First-principles data

1. freestanding (001)-oriented ZrO2 thin film 6 cation layers thick, cut from the ferroelectric orthorhombic Pca2_1 phase, polar axis c, 1×2 cell, with 2 × (OH⁻ added on the positive face and H⁺ added on the negative face), doped with 1 La for Zr and 1 F for O per 53 Å² cell, dopants in the middle layers: LDA on r²SCAN+rVV10 geometries (remark: not checked against measurements; includes a rearrangement of a face; sensitive to the arrangement of H; its sign can depend on which middle layer the dopants took) change in vacuum-level discontinuity on dopant incorporation (surface with positive polarization charge minus surface with negative polarization charge) -1.03 eV
2. clean Rh(111) surface, band of the rock of CH3 bonded to Al (mixed with the Al-C stretch of CH3 bonded to Al; 2 modes per cell) at the reacting site after the step AlMe3 → AlMe2* + Me*, 1.0 nm² cell: r²SCAN+rVV10 (remark: the product may have lower forms) share of the assigned vibration in the band 67 %
3. tantalum metal (#229), random distribution of Rh on the Ta sublattice, 12.0 per 100 lattice sites: PBEsol density of states at the Fermi level 0.90 states/(eV atom)
4. bare non-crystalline InGaZnO4, one impact of a neutral 25 eV Ar atom, incident along the normal, aimed at a point 0.1 Å from the middle of the widest gap between the top atoms, on a line that passes 1.13 Å from O 1.8 Å below the top and 1.83 Å from Zn 2.4 Å below the top, slab at 0 K: r²SCAN molecular dynamics (remark: one trajectory, not a mean; a learned potential made the glass) max. Ar depth relative to the highest host atom (positive below, negative above) 3.08 Å, nearest approach of the impinging particle to any gallium atom 2.80 Å, nearest approach of the impinging particle to any indium atom 1.89 Å, nearest approach of the impinging particle to any oxygen atom 1.77 Å, nearest approach of the impinging particle to any zinc atom 1.82 Å